| compound | space group | method | result |
|---|---|---|---|
| Li5 N1 O1 | #160 | HSE06 hybrid DFT | volume 8.1 Å³/atom |
| C6 N6 Pt1 Zn1 | #225 | r2SCAN meta-GGA | formation energy 0.29 eV/atom |